Crystal; Space group; Case; Theory; Remark; Result
gaseous Cu(thd)2⁺; -; triplet, cation of: bis(2,2,6,6-tetramethyl-3,5-heptanedionato)copper; ωB97X-D3(BJ); a ground state's spin is unsure; "q_Hirshfeld(Cu) 0.67 e; least positive Hirshfeld charge on one 2,2,6,6-tetramethyl-3,5-heptanedionato ligand -0.14 e; most positive Hirshfeld charge on one 2,2,6,6-tetramethyl-3,5-heptanedionato ligand 0.47 e; spin population (Hirshfeld) of the copper atom 0.68; lowest Hirshfeld spin population on one 2,2,6,6-tetramethyl-3,5-heptanedionato ligand 0.26; highest Hirshfeld spin population on one 2,2,6,6-tetramethyl-3,5-heptanedionato ligand 1.06"
pristine Ru(0001); -; ordered monolayer of the carboxylic acid C8H8O2 (R-COOH → RCOO* + ½ H2, R = benzyl); r2SCAN+rVV10 on rev-vdW-DF2 geometries; "not checked against measurements; a small difference, which magnifies errors"; "energy change per molecule added on taking the packing density from 3.17 to 3.97 per nm² (negative if energy is released) -2.6 eV; energy change per molecule added on taking the packing density from 3.97 to 4.54 per nm² (negative if energy is released) -0.1 eV"
(100) facet of HfF4; -; "ligand transfer F* + SiCl4 → Cl* + SiFCl3, which hands Cl to a top Hf atom (originally bonded to 6 F; already with 2 Cl in place of as many F), 1.52 nm² cell"; r2SCAN+rVV10; "not checked against measurements; other bonds change too"; "energy of the separated products relative to the separated reactants 0.27 eV; energy of reaction from the isolated reactants to the adsorbed products, without desorption -0.55 eV; E_des of the gaseous product 0.82 eV"
a-Ga-Zn-O (cation ratio Ga:Zn = 2:1); -; "Zn atom (neighbours O at 1.86, 2.00, 2.09 and 2.29 Å; nearest metal Ga at 2.85 Å; 3.85 Å from the defect) at an O vacancy (charge +2; the missing O was bonded to 2 Ga and 2 Zn; nearest metals Ga at 2.1 Å, Ga at 2.3 Å, Zn at 2.4 Å, Zn at 2.7 Å and Ga at 3.6 Å)"; r2SCAN ΔSCF; "not checked against measurements; a learned potential made the glass; without the cell's charged background, about 0.2 eV higher per unit of positive charge"; XPS chemical shift ΔEb of the Zn 2p level relative to its mean in the defect-free film 0.25 eV
pristine AlN (10-10) facet; -; "surface N atom (bonded to 3 Al, and to Si of the adsorbate; 0.1 Å above the adsorbate-free surface's top heavy atom) beside intact adsorbed SiHCl3, coverage 1.08 per nm²"; r2SCAN ΔSCF on r2SCAN+rVV10 geometries; "its lab check passed, but had no case like this; partly dissociated, with a bond stretched by over 18%; at best metastable, as a reacted form is lower"; "N 1s BE (vs. E_vac of the adsorbate-free surface, one-point calibration to experiment) 402.27 eV; binding energy offset of the nitrogen 1s photoemission peak from the substrate's own peak 1.16 eV; initial-state part of BE(N 1s) − BE(substrate N 1s) 0.96 eV; final-state component of the N 1s CLS (referenced to the substrate line) 0.20 eV"
NH3* dissociation to NH2* + H* on I/Mo(321) with 6.3 I atoms/nm²; -; 1.11 nm² cell; rev-vdW-DF2; "the barrier may be too high, as the path starts above the reactants' lowest state; the layer rearranges into a higher form than its reference, and a lower one may exist"; "breaking N-H bond distance at the TS 1.37 angstrom; imaginary frequency of the transition state (magnitude, rigid slab) 1313 cm⁻¹; total net Bader charge of the adsorbed species in the TS geometry -0.30 e; ZPVE correction to the forward barrier height -0.18 eV"
α-cristobalite SiO2(101) surface with 4.9 single silanol groups per nm²; -; "band of the rock of CH3 bonded to Si (the higher in wavenumber of 2 such; 2 modes per cell) at the reacting site after the step O-H* + SiMe3(NEt2) → O-SiMe2(NEt2)* + CH4, 1.6 nm² cell"; r2SCAN+rVV10; the product may have lower forms; fraction of the band's vibrational character from the assigned motion 71 %
cyclo[CH2CH2CH2CH2CH](ads) → cyclo[CH2CH2CH2CHCH](ads) + H(ads) over Si-terminated Mo5Si3 (110); -; -; harmonic transition-state theory on RPBE//rev-vdW-DF2; -; "decadic logarithm of the forward rate coefficient in s⁻¹ at 200 °C 0.4; decadic logarithm of the forward rate coefficient in s⁻¹ at 300 °C 2.5; decadic logarithm of the forward rate coefficient in s⁻¹ at 400 °C 4.0; log10 of the reverse rate coefficient in s⁻¹ per surface site at 300 °C, for unit coverages of the reacting species -0.2"
the gas-phase dissociation MoO2Cl2(thf)⁻ (in loosely held pieces) → MoO2Cl(thf)⁻ (as loosely held pieces) + Cl; -; thf: tetrahydrofuran; ωB97M-V//ωB97X-D3(BJ); "not checked against measurements; a ground state's spin is unsure"; E_diss at 0 K 4.32 eV
homogeneous gas-phase protolytic reaction between ZrF4 and HBr producing ZrBrF3 and HF; -; -; CCSD(T)//ωB97X-D3(BJ); the same calculation in ωB97M-V missed its lab check on transition metals' reaction enthalpies; ΔH of reaction at 298 K 21.3 kJ/mol
[La(C2HO4)(H2O)7]2+ cation in aqueous media; -; "capped square antiprismatic, singlet, ligand bound by 2 carboxyl O, protonated at carboxyl O; ligand, in any protonation state: oxalate"; B3LYP-D4/C-PCM with no outer waters; -; highest harmonic frequency 3844 cm⁻¹
gas-phase ligand metathesis Zr(N(CH3)2)4 + SiH2Cl2 ⟶ Zr(N(CH3)2)3Cl + SiH2ClN(CH3)2; -; -; ωB97M-V//ωB97X-D3(BJ); not checked against measurements; "ΔH of reaction at 298 K -100.1 kJ/mol; molar Gibbs energy change on reaction at 100 °C and a pressure of 1 bar -99.6 kJ/mol; molar Gibbs energy change on reaction at 200 °C and a pressure of 1 bar -99.8 kJ/mol; molar Gibbs energy change on reaction at 300 °C and a pressure of 1 bar -100.0 kJ/mol; molar Gibbs energy change on reaction at 400 °C and a pressure of 1 bar -100.3 kJ/mol"
abstraction Rh(EtCp)(CO)2(g) + CH3(g) → Rh(cyclo[C(CH2CH2)CHCHCHCH])(CO)2(g) + CH4(g); -; -; ωB97X-D3(BJ); -; "reaction entropy ΔSr (298 K, 1 bar) 0.6 J/(mol K); reaction zero-point energy change ΔE_ZPE -0.2 kJ/mol"
non-crystalline GeS2; -; reaction S-S + H2O → S-OH + H-S of one molecule with one S-S bond, at one 2.05 Å bond picked as typical, with the attacked S bonded to 1 S and 1 Ge, and the leaving S to 1 S and 1 Ge at an angle of 101° to the bond, in the product; r2SCAN+rVV10; a learned potential made the glass; "attacked-S Bader charge 0.23 e; net atomic charge of the leaving S from Bader analysis -0.32 e; Bader charge q of the O from the incoming molecule -1.15 e; partial charge (Bader) on the transferred H 0.03 e"
Mo3Si; Pm-3n; free-standing 1.16 nm thick (100) film, 9 atomic layers, both faces Mo/Si-terminated; PBEsol on rescaled r2SCAN geometries; this method missed its lab check on elements' work functions; workfunction ϕ 4.69 eV
the aqueous equilibrium [Ru(C3H2O4)(H2O)4] + H2O ⇌ [Ru(C3H2O4)(OH)(H2O)4]⁻ + H⁺; -; ligand, in any protonation state: malonate; PBE0-D3(BJ)/SMD//B3LYP-D4 with no outer waters and a literature proton hydration energy; "the same calculation in ωB97M-V/SMD missed its lab check; the method's mean absolute error on like measurements is 4.1 log units"; ionisation constant pKa at 25 °C 17.6